First-principles data

tetragonal Mg2GeSiP4 [I-4, No. 82] by DFT (r2SCAN) => bulk modulus 75 GPa
cubic FeBe3 [Pm-3m, No. 221] by OFR2 => calculated band gap 0.00 eV